DFT results

Crystal & System & Theory & Remark & Result \\
\hline
breakdown of CCCC already adsorbed on Si-terminated NbSi₂(10-12) into CCC* and adsorbed C & - & RPBE//rev-vdW-DF2 & not checked against measurements; the surface itself rearranges & reaction energy with each species adsorbed separately 0.48 eV \\
Zn at the bcc Mo Σ19 (116)[1-10] symmetric tilt boundary & 0.61 nm² per solute atom & PBEsol & only its sign in r2SCAN was checked against measurements & Rice-Wang embrittlement energy per solute atom, signed negative for embrittlers and positive for cohesion enhancers, solute at its lowest-energy site on either fracture surface -0.82 eV \\
Lu/Ta co-substituted Pca2₁ Hf₀.₅Zr₀.₅O₂ (Lu on 3.12% of cation sites, Ta on 3.12% of cation sites) & zero pressure, single Hf₁₅Zr₁₅LuTaO₆₄ SQS realization, uniform (no nucleation or domain walls) switching via Pbcm with through-plane O displacement past the cations & r²SCAN & not checked against measurements & polarization switching barrier 162.1 meV per formula unit; energy of the polarization-reversed state with respect to the starting state, for a fixed dopant arrangement 0.6 meV per formula unit; P_s along c (ΔP/2) 68.7 μC cm⁻² \\
bare RuAl(110) & surface Ru atom (bonded to 6 Al and 4 Ru, and to Cl of the adsorbate; 0.2 Å above the adsorbate-free surface's top heavy atom; one of 3 alike) beside intact adsorbed SnCl4, coverage 1.00 per nm² & r2SCAN+rVV10 & partly dissociated, with a bond stretched by over 18%; at best metastable, as a reacted form is lower & shortest Ru–Al bond length 2.57 angstrom; length of the longest ruthenium–aluminum bond 2.67 angstrom; shortest Ru–Ru bond length 2.96 angstrom; longest Ru–Ru bond 3.09 angstrom; substrate–adsorbate bond distance d(Ru–Cl) 2.40 angstrom \\
Al adatom on fcc Al(331) & without surface reconstruction & PBEsol & the same calculation in r2SCAN missed its lab check & diffusion barrier E_m along [-110] 0.43 eV; activation energy Q for diffusion in the [-110] direction, including formation and migration 0.69 eV; migration barrier across [-110] 0.78 eV; activation energy for diffusion perpendicular to [-110] (sum of formation and migration energies) 1.04 eV \\
gaseous InMe2(CH2Ph) & name: (benzyl)dimethylindium & ωB97M-V without VV10//ωB97X-D3(BJ) & not checked against measurements & mean static electronic polarizability ⟨α⟩ 21.9 Å3 \\
interstitial F at the coincidence interface of Si-terminated CoSi2(111) with Ta-terminated WC-type TaN(0001) & most stable site, one solute atom per 0.86 nm², matched at 7:12 surface cells, rotated by 10.9°, TaN strained by -2.2% and -2.2% & r²SCAN & an idealized interface, with no sites tried inside the TaN & nearest Ta neighbour distance from the F solute 1.99 angstrom; nearest Si neighbour distance from the F solute 2.52 angstrom; nearest N neighbour distance from the F solute 2.54 angstrom; nearest Co neighbour distance from the F solute 2.60 angstrom; net Bader charge of the F solute -0.80 e; F solute Voronoi volume 10.9 Å3 \\
freestanding 6-cation-layer (100) slab cleaved from bulk C2/m β-Ga₂O₃ & indexing cell: 12.2 × 3.0 × 5.8 Å, adsorbates: none & one-shot HSE06 on r2SCAN+rVV10 orbitals and geometries & not checked against measurements; the k-mesh can miss a band edge & EA (bulk band edge, mean of both faces) 4.06 eV \\
dissociation of SiH₂N(C(CH₃)(NCH(CH₃)₂))(CH(CH₃)₂)* into SiHN(C(CH₃)(NCH(CH₃)₂))(CH(CH₃)₂)* and H* on Ni/Si-terminated NiSi(111) & - & r2SCAN+rVV10//rev-vdW-DF2 & the same calculation in rev-vdW-DF2 missed its lab check; the surface itself rearranges & forward activation barrier from the adsorbed reactant 0.02 eV \\
a-SiO₂ slab with 4.1 surface OH per nm² & SiHCl3 adsorbed, simulation cell cross-section 1.45 nm² & transition-state theory on r2SCAN+rVV10 & not checked against measurements; one patch of a glass that a learned potential made; the slab has a lower form & activation energy for molecular desorption from the Arrhenius equation at 250 °C 0.51 eV; lg(A/s⁻¹) for desorption of the undissociated molecule, T = 250 °C 16.0; lg(k_des/s⁻¹), molecular desorption, T = 150 °C 9.9; lg(k_des/s⁻¹), molecular desorption, T = 250 °C 11.1; lg(k_des/s⁻¹), molecular desorption, T = 350 °C 11.8; lg(k_des/s⁻¹), molecular desorption, T = 450 °C 12.4 \\
a free-standing (001) film of 8 cation layers cut from polar orthorhombic (Pca21) HfO2 & polar axis c, bare, faces named by its polarization as cut & one-shot HSE06 on r2SCAN+rVV10 orbitals and geometries & not checked against measurements & total energy of the corresponding bulk phase relative to the bulk m-phase (P21/c) 71.9 meV per cation \\
adlayer of atomic Si on Si-terminated tetragonal WSi2(112) & cell cross-section 1.24 nm^2 & rev-vdW-DF2 & the surface itself rearranges & Φ at 7.2 adsorbates per nm² 4.67 eV; Bader net charge per adsorbed species (mean) at 7.2/nm² 0.01 e; Φ at 14.5 adsorbates per nm² 4.77 eV; Bader net charge per adsorbed species (mean) at 14.5/nm² 0.02 e; Φ at 16.9 adsorbates per nm² 4.44 eV; Bader net charge per adsorbed species (mean) at 16.9/nm² 0.00 e \\